Simulation summary

r²SCAN predicts that V dopant on the Si lattice site at the Shockley partial with 30° between its line and Burgers vector in cubic Si (space group Fd-3m, no. 227) (Burgers vector 1/6⟨112⟩, line along ⟨110⟩, glide plane (111), core structure: glide set, with its core atoms paired along the line, one defect per 15.4 Å of line) (remark: not checked against measurements) has a core-site defect level (0/-1) above bulk E_v of 0.54 eV and an ε(0/-1) − E_VBM in the bulk of 0.10 eV.